| Crystal | Space group | System | Functional | Remark | Result |
|---|---|---|---|---|---|
| IrGe4 | P3121 | Ru substituting for Ir, 1 in 6 | r²SCAN | - | a-axis length 6.237 angstrom; lattice parameter c 7.803 angstrom; mean dopant-site bond length (CN = 8) 2.528 angstrom; relative change in mean atomic volume -0.017 % |
| VMn2Zn | P4/mmm | (110) surface, 6.2 Å film | r²SCAN | doubtful | density of states within about 0.2 eV of the Fermi energy 0.604 states/eV per atom; near-E_F spin polarization -20.55 %; largest atomic spin magnetic moment 3.826 μ_B |